reaction RhCp(CO)2* → RhCp(CO)* + CO* on Rh(111) precovered with 1.3 (Cp) per nm², in-plane cell area 1.57 nm²
functional: harmonic transition-state theory on RPBE//rev-vdW-DF2
remark: it may split as it lands; may be too fast, as any rise to the separated fragments isn't counted
log10 k_fwd (s⁻¹) at 200 °C: 12.0
log10 k_fwd (s⁻¹) at 300 °C: 12.2
log10 k_fwd (s⁻¹) at 400 °C: 12.3